| Compound | Space group | Theory | Result |
|---|---|---|---|
| BeNi$_{2}$Si$_{2}$ | P$\bar{3}$m1, No. 164 | DFT-r2SCAN | mean Bader atomic volume of nickel 14.2 Å³; mean Bader atomic volume of beryllium 2.2 Å³; mean Bader atomic volume of silicon 12.7 Å³ |
| ZnCu$_{2}$CaSi | Imm2, No. 44 | DFT-r2SCAN | mean Bader atomic volume of calcium 13.5 Å³; mean Bader atomic volume of copper 17.1 Å³; mean Bader atomic volume of zinc 16.1 Å³; mean Bader atomic volume of silicon 20.0 Å³ |
| FeCuK$_{2}$Cl$_{6}$ | Fm$\bar{3}$m, No. 225 | r2SCAN+U | energy above hull (E$_{hull}$) 45 meV per atom; density 2.92 g/cc |
| Ga$_{4}$MnHgSe$_{8}$ | C2, No. 5 | r2SCAN+rVV10 | d$_{NN}$(Ga–Se) 2.41 Å; d$_{NN}$(Mn–Se) 2.54 Å; d$_{NN}$(Hg–Se) 2.65 Å |
| YZn2Sn | P4/mmm | DFT-r2SCAN | mean Bader atomic volume of yttrium 15.8 Å³; mean Bader atomic volume of zinc 19.4 Å³; mean Bader atomic volume of tin 27.3 Å³ |
| Ga$_{2}$Pd$_{8}$Ni | C2/m, No. 12 | DFT-r2SCAN | atomic volume 14.5 Å³ per atom |
| MoLa$_{2}$O$_{6}$ | I4$_{1}$/acd, No. 142 | DFT-r2SCAN | Pugh ratio (K/G) 2.17; P-wave velocity V$_{P}$ 5.40 km/s; transverse wave speed c$_{T}$ 2.89 km/s; Debye sound velocity v$_{D}$ 3.22 km/s; T$_{Debye}$ 389 K; κ$_{L}$,min 1.0 W m⁻¹ K⁻¹ |
| ZnCo$_{2}$ | I4/mmm, No. 139 | DFT-r2SCAN | Co 3d PDOS at E$_{F}$ (states/eV/Co atom) 0.60; Zn 3d PDOS at E$_{F}$ (states/eV/Zn atom) 0.012 |
| Ga$_{2}$Au$_{2}$Ag$_{5}$ | C2/m, No. 12 | DFT-r2SCAN | 4p-projected electron count per Ga site in the occupied bands 2.6; centroid of the occupied Ga 4p PDOS (E$_{F}$ = 0) -3.37 eV |
| Pd$_{7}$Ni$_{5}$ | C2/m, No. 12 | r2SCAN+SOC | MAE/V 0.74 MJ/m³; magnetocrystalline energy 0.15 meV per magnetic atom; magnetocrystalline anisotropy field μ₀H_A 3.7 T; magnetic hardness parameter √(K/(μ₀M_s²)) 1.93; theoretical maximum energy product 50 kJ/m³; spin-only magnetisation 0.50 T |
| Ra$_{3}$Ge$_{2}$B$_{6}$O$_{16}$ | P$\bar{1}$, No. 2 | DFT-r2SCAN | V$_{zz}$(Ge) -3.58 ×10²¹ V/m²; asymmetry parameter of the electric field gradient at Ge 0.47; Ge NQCC (absolute value) 17.0 MHz; position of the highest-frequency peak in the germanium NQR spectrum 2.78 MHz |
| InMn$_{8}$Nb$_{3}$ | Cm, No. 8 | DFT-r2SCAN | ρλ along the worst axis 63.5 ×10⁻¹⁶ Ω m² |